Calculations on an O vacancy near the interface of amorphous Al2O3 on amorphous SiO2 (1.2 Å into the amorphous Al2O3 from interface 1) with r2SCAN meta-GGA (remark: one site in one model; a metastable level in HSE06; the same calculation in HSE06 missed its lab check) yield a defect level (+1/0) above EV of a-Al2O3 of 2.63 eV.